Calculations on Rh3Ta2Ti in Cmmm, orthorhombic with r²SCAN yield a main component V_zz of the EFG tensor at Ti of 0.86 ×10²¹ V/m², a Ti quadrupolar asymmetry parameter η_Q of 0.13, a magnitude of e²qQ/h at the Ti site of 5.14 MHz and a highest nuclear quadrupole resonance frequency of titanium of 1.10 MHz.
With r²SCAN, we obtain for YMg2Co in Cmcm a main component V_zz of the EFG tensor at Co of -2.65 ×10²¹ V/m², a Co quadrupolar asymmetry parameter η_Q of 0.20, a magnitude of e²qQ/h at the Co site of 26.9 MHz and a highest nuclear quadrupole resonance frequency of cobalt of 5.74 MHz.
Calculations on Na3CeSn2S6 in C2/m with r²SCAN yield a main component V_zz of the EFG tensor at Sn of 0.61 ×10²¹ V/m² and a Sn quadrupolar asymmetry parameter η_Q of 0.11.
With r2SCAN+rVV10, we obtain for ZrMgSb2 in P-3m1, trigonal a main component V_zz of the EFG tensor at Mg of -0.83 ×10²¹ V/m², a Mg quadrupolar asymmetry parameter η_Q of 0.00, a magnitude of e²qQ/h at the Mg site of 4.00 MHz, a highest nuclear quadrupole resonance frequency of magnesium of 1.20 MHz, a main component V_zz of the EFG tensor at Zr of -4.34 ×10²¹ V/m² and a Zr quadrupolar asymmetry parameter η_Q of 0.00.
With r2SCAN+rVV10, we obtain for C16H14N2O4S in P21, monoclinic a main component V_zz of the EFG tensor at S of 5.19 ×10²¹ V/m², a S quadrupolar asymmetry parameter η_Q of 0.13, a magnitude of e²qQ/h at the S site of 8.71 MHz and a highest nuclear quadrupole resonance frequency of sulfur of 4.37 MHz.
Calculations on C20H22Br2I2N8O4S2 in P-1, triclinic with r2SCAN+rVV10 yield a main component V_zz of the EFG tensor at S of 2.14 ×10²¹ V/m², a S quadrupolar asymmetry parameter η_Q of 0.58, a magnitude of e²qQ/h at the S site of 3.59 MHz, a highest nuclear quadrupole resonance frequency of sulfur of 1.89 MHz, a main component V_zz of the EFG tensor at I of 126 ×10²¹ V/m² and an I quadrupolar asymmetry parameter η_Q of 0.01.
Calculations on Ni9Cr2Ti in P4/mmm, tetragonal with r²SCAN yield a main component V_zz of the EFG tensor at Ti of -0.06 ×10²¹ V/m², a Ti quadrupolar asymmetry parameter η_Q of 0.00, a magnitude of e²qQ/h at the Ti site of 0.368 MHz, a highest nuclear quadrupole resonance frequency of titanium of 0.079 MHz, a main component V_zz of the EFG tensor at Cr of -0.06 ×10²¹ V/m² and a Cr quadrupolar asymmetry parameter η_Q of 0.00.
Calculations on Ti(SO4)2·2H2O in P21/c with r2SCAN+rVV10 yield a main component V_zz of the EFG tensor at Ti of 1.95 ×10²¹ V/m², a Ti quadrupolar asymmetry parameter η_Q of 0.13, a magnitude of e²qQ/h at the Ti site of 11.6 MHz, a highest nuclear quadrupole resonance frequency of titanium of 2.49 MHz, a main component V_zz of the EFG tensor at S of -4.80 ×10²¹ V/m² and a S quadrupolar asymmetry parameter η_Q of 0.57.
Calculations on La2TiCuAs2O2 in P-4m2 with r²SCAN yield a main component V_zz of the EFG tensor at As of 11.7 ×10²¹ V/m², an As quadrupolar asymmetry parameter η_Q of 0.44, a magnitude of e²qQ/h at the As site of 88.2 MHz and a highest nuclear quadrupole resonance frequency of arsenic of 45.5 MHz.
Calculations on NiCuTeO6 in P42nm, tetragonal with r2SCAN+U yield a main component V_zz of the EFG tensor at Cu of 3.26 ×10²¹ V/m², a Cu quadrupolar asymmetry parameter η_Q of 0.08, a magnitude of e²qQ/h at the Cu site of 17.3 MHz, a highest nuclear quadrupole resonance frequency of copper of 8.68 MHz, a main component V_zz of the EFG tensor at Ni of -5.39 ×10²¹ V/m² and a Ni quadrupolar asymmetry parameter η_Q of 0.06.
With r2SCAN+rVV10, we obtain for NiRb3O2 in P42/mnm, tetragonal a main component V_zz of the EFG tensor at Ni of 16.2 ×10²¹ V/m², a Ni quadrupolar asymmetry parameter η_Q of 0.99, a magnitude of e²qQ/h at the Ni site of 63.5 MHz, a highest nuclear quadrupole resonance frequency of nickel of 36.5 MHz, a main component V_zz of the EFG tensor at O of -4.24 ×10²¹ V/m² and an O quadrupolar asymmetry parameter η_Q of 0.29.
With r2SCAN+rVV10, we obtain for C14H9Cl2N3O3S in P-1, triclinic a main component V_zz of the EFG tensor at S of -19.9 ×10²¹ V/m², a S quadrupolar asymmetry parameter η_Q of 0.99, a magnitude of e²qQ/h at the S site of 33.5 MHz and a highest nuclear quadrupole resonance frequency of sulfur of 19.3 MHz.
With r²SCAN, we obtain for Sn6Mn6Dy in P6/mmm, hexagonal a main component V_zz of the EFG tensor at Mn of -3.81 ×10²¹ V/m², a Mn quadrupolar asymmetry parameter η_Q of 0.54, a magnitude of e²qQ/h at the Mn site of 30.4 MHz and a highest nuclear quadrupole resonance frequency of manganese of 8.68 MHz.
With r²SCAN, we obtain for Na4MnGe2Se6 in C2 a main component V_zz of the EFG tensor at Mn of -0.68 ×10²¹ V/m², a Mn quadrupolar asymmetry parameter η_Q of 0.87, a magnitude of e²qQ/h at the Mn site of 5.46 MHz, a highest nuclear quadrupole resonance frequency of manganese of 1.47 MHz, a main component V_zz of the EFG tensor at Ge of -5.64 ×10²¹ V/m² and a Ge quadrupolar asymmetry parameter η_Q of 0.04.
With r²SCAN, we obtain for PtRhNb14 in Cmmm, orthorhombic a main component V_zz of the EFG tensor at Rh of 9.65 ×10²¹ V/m² and a Rh quadrupolar asymmetry parameter η_Q of 0.46.
With r²SCAN, we obtain for SrPd4Si12 in Im-3 a main component V_zz of the EFG tensor at Sr of 0.00 ×10²¹ V/m², a main component V_zz of the EFG tensor at Pd of 1.23 ×10²¹ V/m², a Pd quadrupolar asymmetry parameter η_Q of 0.00, a magnitude of e²qQ/h at the Pd site of 19.6 MHz, a highest nuclear quadrupole resonance frequency of palladium of 5.88 MHz and a main component V_zz of the EFG tensor at Si of -2.42 ×10²¹ V/m².